Computed values

Q: What does r2SCAN give for monoclinic Ga6Hg2CdHf3 (C2/m)?
A: The density of electronic states g(E) within roughly 0.4 eV on either side of the Fermi level is 0.307 states/eV per atom and the enthalpy of mixing ΔH_mix from the P4/mmm end members HfHgGa2 and HfCdGa2 is -0.216 meV per atom.

Q: What does HSE06 give for Pd5AgSn3 (P63/mcm)?
A: The density of electronic states g(E) within roughly 0.4 eV on either side of the Fermi level is 0.270 states/eV per atom.

Task: estimate the BEEF-vdW result for a neutral Sc-on-Sr antisite (site 2 of 2) in Sr3ScTa2O9 (P-3m1) (30-atom cell).
Answer: density of electronic states g(E) within roughly 0.4 eV on either side of the Fermi level 0.189 states/eV per atom

Q: What does r²SCAN+SOC give for the neutral W(V) defect in cubic WV6Ge (Pm-3) (32-site supercell)?
A: The density of electronic states g(E) within roughly 0.4 eV on either side of the Fermi level is 0.835 states/eV per atom.